First-principles data

With PBEsol, we obtain for MoVB2 in I41md (remark: doubtful: it includes the strain energy of another functional's geometry) a formation enthalpy of -0.78 eV atom⁻¹. With PBE, we obtain for tetragonal ZrHfPb2O6 in P4mm, No. 99 (remark: doubtful: it includes the strain energy of another functional's geometry) a formation enthalpy of -2.63 eV atom⁻¹. Calculations on Ni7Al2Ge2 in P-6m2 with MACE-MPA-0 (machine-learned potential) yield a formation enthalpy of -0.36 eV atom⁻¹. Calculations on rhombohedral AlIn2Y2N5 in R-3m, No. 166 with LAK (remark: doubtful: it includes the strain energy of another functional's geometry) yield a formation enthalpy of -0.87 eV atom⁻¹.